Calculated properties

formula, case, theory, remark, ΔWF upon coating [eV]
bare Cu(100), "ordered monolayer of the sulfonic acid C18H38O3S (R-SO3H → RSO3* + ½ H2, R = octadecyl), 4.51 molecules per nm², 2 per cell", optB88-vdW on rev-vdW-DF2 geometries, this kind of calculation missed its lab check; such changes were mostly too negative; noisy by about 0.05 eV, -1.14